At the DFT (PBEsol) level, Co4Cu(10-11) (R-3m) (6.4 Å slab) shows a density of states within about 0.2 eV of the Fermi level of 1.106 states/eV per atom, a spin polarisation near the Fermi level of -72.05 % and a largest spin moment on one atom of 1.864 μB.
According to r²SCAN+D3(BJ)-ATM, Ga2BP3 (P3m1) has a hole mass (harmonic mean over directions) of 0.246 m_e.
At the HSE12s level, Ba2Y2Bi2S(100) (I4/mmm) (10.3 Å slab) shows a density of states within about 0.2 eV of the Fermi level of 0.868 states/eV per atom.
At the AM05 level, VNbO4 (C2/c) shows a largest spin moment on one atom of 1.629 μB.
At the PET-OMAD-S (machine-learned potential) level, a Sr substitutional on Ba (site 2 of 3) in Ba5La3S8 (R-3m) (substitution level 1/10) shows a substitution energy of -0.36 eV.
At the r2SCAN meta-GGA level, Au substituting for Cd in Cd2HgS2Te (I-4m2) (1 in 10) shows a calculated gap between filled and empty levels of 0.026 eV.
At the HISS level, β-strontium cyanamide(10-10) (R-3m) (5.7 Å slab) shows an electron affinity of 2.75 eV.
At the HSE06 hybrid DFT level, Pt3Ag5(110) (P4/mmm) (4.0 Å slab) shows a calculated band gap of 0.00 eV.
According to r2SCAN meta-GGA, Fe5Ir(010) (Cmmm) (17.3 Å slab) has a mean distance to the nearest neighbour of 2.491 Å, a distance between the film's outermost nuclei of 16.01 Å and a shortest distance between two atoms of 2.475 Å.
According to r²SCAN+D3(BJ), Hf3ZrS8 (Cm) has an energy of mixing from ZrS2 and HfS2 in the P63mc structure of 0.799 meV/atom.
At the DFT (PBEsol) level, V2MoCr(110) (Fm-3m) (12.6 Å slab) shows a work function of 4.77 eV.
At the r2SCAN meta-GGA level, Zr substituting for Hf in Hf2FeIr (Fm-3m) (1 in 16) shows a density of states within about 0.4 eV of the Fermi level of 0.430 states/eV per atom, a spin polarisation near the Fermi level of 42.73 %, a net spin moment of the cell of 7.941 μB and a largest spin moment on one atom of 1.752 μB.
According to r2SCAN meta-GGA, ZrZn2Sb(100) (I-4m2) (7.9 Å slab) has a surface energy of 1.24 J/m2.
According to DFT (PBEsol), the (11-20) surface of Au4In3Sb3 (P3m1) (4.6 Å film) has a mean distance to the nearest neighbour of 2.714 Å, a distance between the film's outermost nuclei of 3.251 Å and a shortest distance between two atoms of 2.681 Å.
According to r2SCAN meta-GGA, Cu5Zn6(010) (Immm) (9.4 Å slab) (remark: doubtful) has a density of states within about 0.2 eV of the Fermi level of 0.288 states/eV per atom.
At the HSEsol level, FeRhCu2 (I-4m2) shows a calculated band gap of 0.00 eV.